Computed values

| crystal | space group | case | method | remark | result |
|---|---|---|---|---|---|
| Sr₇CrZr₈(BO₃)₁₆ | P1̄ | - | r2SCAN0 | the magnetic order is undecided | largest atomic moment 3.39 μB; magnetisation 0.05 T |
| MgHgZn2Se4 | I-42m | interstitial F | r2SCAN+rVV10 | may include the filling of a band | binding energy of one added F atom 1.96 eV |
| Ba₃PdCd₃ | C2/m | neutral Cd vacancy (VCd) | DFT-r2SCAN | - | change of the net moment by a vacancy 0.00 μB |
| cadmium cyanamide | I4̄2d | - | DFT-r2SCAN | - | formation energy 0.04 eV per atom |
| Rb₂Pb₂Ge₂O₇ | P3̄m1 | - | G0W0 with spin-orbit coupling | - | calculated band gap 5.15 eV |
| BaCdAsH | P4/nmm | (102) surface | r2SCAN+rVV10 | - | semilocal electron affinity 2.83 eV; semilocal ionisation energy 3.84 eV |
| Sr2GdTaO6 | P21/c | - | r2SCAN (on a learned potential's structures, which DFT didn't relax again where its forces were small, with any size correction from that potential's own relaxations) | here with no correction for the supercell's size | migration barrier for O by vacancies in all three directions 1.08 eV |
| ordered CuAlSe₀.₅S₁.₅ | C2 | - | DFT-HSE06 | - | calculated least direct gap 2.86 eV; calculated band gap with spin-orbit coupling 2.85 eV; density 3.80 g/cm³; energy above competing phases 6 meV/atom |
| Zr₆RhTe₂ | P6̄2m | (101̄0) surface | DFT-r2SCAN | - | work function 3.68 eV |
| Ti₁₅IrS₃₂ | R3m | - | DFT-r2SCAN | - | shear modulus 30 GPa; Young's modulus 76 GPa |
| V5Al2C3 | R-3m | - | DFT-r2SCAN | - | volume 11.3 Å³ per atom |
| Er₂Pd₃Al₉ | Cmcm | - | DFT-r2SCAN | 4f levels left out | calculated band gap 0.00 eV |
| SmFe₂B₆ | Immm | - | DFT-r2SCAN | - | density 6.63 g/cm³; energy above competing phases 47 meV/atom; states at Fermi level 0.26 per eV per atom |
| Re₂FeSn | F4̄3m | (110) surface | DFT-r2SCAN | - | work function 4.51 eV |
| Cu7Cr8SnO32 | P-1 | - | r2SCAN+U | - | largest atomic moment 0.64 μB; magnetisation 0.10 T; size of the spin polarisation at Fermi level 100 %; lead of parallel spins over the best other order 4 meV per magnetic atom |
| La₄Pd₃Sn | Pmm2 | B interstitial defect (Bᵢ) | DFT-r2SCAN | - | binding energy of one added B atom -0.66 eV; volume that one added B atom takes up 8.4 Å³; change of the cell's net moment with one B atom added 0.00 μB |
| MnCo₂Ga₄ | R3̄m | (011̄5) surface | DFT-r2SCAN | - | surface energy 1.42 J/m² |
| ScTi₂N₃ | P3̄m1 | - | DFT-r2SCAN | - | shear modulus 190 GPa; Young's modulus 461 GPa |
| Sc₂OsIr | Fm3̄m | (110) surface | DFT-r2SCAN | - | surface energy 2.27 J/m² |
| Hg₂CdSe₃ | Imm2 | - | r2SCAN+rVV10 | - | volume 28.8 Å³ per atom |
| Ti2Nb3Mo4 | P-3m1 | (10-12) surface | DFT-r2SCAN | - | surface energy 2.69 J/m² |
| Cu₂HgGeSe₂S₂ | C2 | (100) surface | DFT-r2SCAN | - | surface energy 0.33 J/m² |
| zinc tin antimonide | I4̄2d | (110) surface | DFT-r2SCAN | - | adsorption energy of CH3 by r2SCAN 0.52 eV |
| CaYSi₂ | Pmma | - | DFT-r2SCAN | - | mean energy of a set of vacancies 1.72 eV |